Simulation summary

1. Mg2TeSe in Cm, F on Se's site, site 2a at 0.93 0 0.29, in the growth that favours it most: r2SCAN+rVV10 with HSE06 band edges formation energy with Fermi level at valence band top (charge +1) -0.33 eV, formation energy with Fermi level at valence band top (charge 0) 1.87 eV, formation energy with Fermi level at valence band top (charge -1) 4.26 eV
2. defect chalcopyrite ZnGa₂Se₄, Seᵢ center, under the most favorable growth conditions for the defect: r2SCAN with HSE06 band edges (remark: further charges may be stable) formation energy with Fermi level at valence band top (charge -2) 7.46 eV
3. hexagonal BaGeTeO₆ in P6̄c2, #188, Va(O) center, under the most favorable growth conditions for the defect: r2SCAN with HSE06 band edges (remark: further charges may be stable) formation energy with Fermi level at valence band top (charge +2) -2.98 eV, formation energy with Fermi level at valence band top (charge +1) -0.82 eV, formation energy with Fermi level at valence band top (charge 0) 1.51 eV
4. monoclinic Ta₂O₅ in Cm, #8, S(O) center, Wyckoff position 2a at (0.59, 0, 0.37), chemical potentials most favourable to the defect: r2SCAN with HSE06 band edges (remark: further charges may be stable) formation energy with Fermi level at valence band top (charge +4) -8.41 eV, formation energy with Fermi level at valence band top (charge +3) -5.94 eV, formation energy with Fermi level at valence band top (charge +2) -3.63 eV, formation energy with Fermi level at valence band top (charge +1) -1.36 eV, formation energy with Fermi level at valence band top (charge 0) 0.14 eV
5. ullmannite-type BiIrSe, P(Se) center, under the most favorable growth conditions for the defect: r2SCAN with HSE06 band edges formation energy with Fermi level at valence band top (charge 0) 1.41 eV, formation energy with Fermi level at valence band top (charge -1) 1.41 eV
6. AlSb in F-43m, interstitial Sb, in the growth that favours it most: r2SCAN+rVV10 with HSE06 band edges (remark: further charges may be stable) formation energy with Fermi level at valence band top (charge +3) 2.28 eV, formation energy with Fermi level at valence band top (charge +2) 2.56 eV, formation energy with Fermi level at valence band top (charge +1) 2.72 eV, formation energy with Fermi level at valence band top (charge 0) 3.34 eV, formation energy with Fermi level at valence band top (charge -1) 4.20 eV
7. monoclinic Cu₂HgSiTe₃S in Cm, #8, Al(Si) center, under the most favorable growth conditions for the defect: r2SCAN+rVV10 with HSE06 band edges formation energy with Fermi level at valence band top (charge 0) 0.90 eV, formation energy with Fermi level at valence band top (charge -1) 0.92 eV
8. monoclinic Ga₂Se₅ in C2/m, #12, Va(Se) center, Wyckoff 4i, x = 0.41, y = 0, z = 0.12, growth conditions giving the defect its lowest formation energy: r2SCAN+rVV10 with HSE06 band edges (remark: By its imaginary polar vibration the perfect crystal would distort at 0 K, and these numbers are for the undistorted form) formation energy with Fermi level at valence band top (charge +2) 0.62 eV, formation energy with Fermi level at valence band top (charge +1) 0.29 eV, formation energy with Fermi level at valence band top (charge 0) 0.94 eV, formation energy with Fermi level at valence band top (charge -1) 1.88 eV, formation energy with Fermi level at valence band top (charge -2) 3.28 eV
9. rhombohedral InGeSe in R3̄m, #166, N(Se) center, under the most favorable growth conditions for the defect: r2SCAN+rVV10 with HSE06 band edges formation energy with Fermi level at valence band top (charge 0) 2.44 eV, formation energy with Fermi level at valence band top (charge -1) 2.46 eV
10. CaAl2O(BO3)2 in R-3c, La on Ca's site, in the growth that favours it most: r2SCAN with HSE06 band edges formation energy with Fermi level at valence band top (charge +1) -3.15 eV, formation energy with Fermi level at valence band top (charge 0) 2.55 eV, formation energy with Fermi level at valence band top (charge -1) 8.68 eV
11. SrZnPF in P4/nmm, Li on Sr's site, in the growth that favours it most: r2SCAN with HSE06 band edges formation energy with Fermi level at valence band top (charge 0) 1.46 eV, formation energy with Fermi level at valence band top (charge -1) 1.51 eV
12. α-Tb₂S₃, Tbᵢ center, under the most favorable growth conditions for the defect: r2SCAN with HSE06 band edges (remark: further charges may be stable) formation energy with Fermi level at valence band top (charge +3) -0.92 eV, formation energy with Fermi level at valence band top (charge +2) 0.23 eV, formation energy with Fermi level at valence band top (charge +1) 1.47 eV, formation energy with Fermi level at valence band top (charge 0) 2.77 eV